rhodium thermal ALD on Rh(111), metal precursor dicarbonyl(cyclopentadienyl)rhodium(I), co-reactant NH3, doses: 10 Pa for 2 s then 100 Pa for 10 s, with 5 s purges / a mean-field microkinetic model on r2SCAN+rVV10//rev-vdW-DF2 (worse than guessing on published processes) (remark: this model missed its lab check; the model has no sink for the precursor's carbon, so any that stays limits growth; the slab's lower magnetic state isn't used; no growth of Rh, with solid C favoured; that may be false, as this functional puts deposition too far uphill) / net number of Rh atoms deposited per unit area per cycle at 100 °C 0.00 atoms/nm² / net number of Rh atoms deposited per unit area per cycle at 200 °C 0.00 atoms/nm² / net number of Rh atoms deposited per unit area per cycle at 300 °C 0.00 atoms/nm² / net number of Rh atoms deposited per unit area per cycle at 400 °C 0.00 atoms/nm²